Crystal & Symmetry & Method & Volume [A^3/atom] \\
\hline
Cd2Mg2RbKCs2Sb4 & Fmm2 & r²SCAN & 35.5 \\
W2Mo3S6Se4 & Cm & r²SCAN+D3(BJ) & 19.0 \\
half-Heusler RuHfSb & - & PET-OMat-S (machine-learned potential) & 21.0 \\
Y2Li2I5Br3 & Cm & PET-MAD-S 1.6+D3(BJ) (machine-learned potential) & 33.9 \\
ZnRuLaSrBa2O8 & Amm2 & GGA-PBEsol & 14.5 \\
RuCo3Ni2Si4 & P2/m & r²SCAN & 11.9 \\
GaIn2BSb4 & Pm & LDA & 28.0 \\
GaSF & P3m1 & PET-MAD-S 1.6+D3(BJ) (machine-learned potential) & 19.1 \\
HfNb4N5 & I4/m & r²SCAN+SOC & 11.0 \\
GaAlCu4Y & I-4m2 & SevenNet-l3i5 (machine-learned potential) & 15.0 \\
Ga6Sn & P4/nbm & r²SCAN & 19.6 \\
Cu5Sb & C2/m & LDA & 12.9 \\
In2MgSiO6 & I4/m & WC & 10.2 \\
TaBa2Li3N4 & C2/c & r²SCAN & 15.4 \\
SnKFBr2 & P21/m & PET-MAD-S 1.6+D3(BJ) (machine-learned potential) & 26.9 \\
Mg2In2La2PtLi & P1 & MACE-MPA-0 (machine-learned potential) & 24.0 \\
Ga2In2S3Se & Cm & HSE06+D3 & 25.2 \\
BiPr2O2 & I4/mmm & MACE-MPA-0 (machine-learned potential) & 23.3 \\
Pd2Ag7 & P-62m & r²SCAN & 16.9 \\
Ni5Co6 & P-1 & r²SCAN & 10.6 \\
Mo6Nb & R-3m & GGA-PBEsol & 15.6 \\
Ga3AlP2Sb2 & R3m & SevenNet-0 (machine-learned potential) & 25.1 \\
Re2SeTe3 & P-1 & SevenNet-0+D3(BJ) (machine-learned potential) & 23.4 \\
Ni9Nb3Ti2Zr & P1 & MACE-MPA-0 (machine-learned potential) & 13.7 \\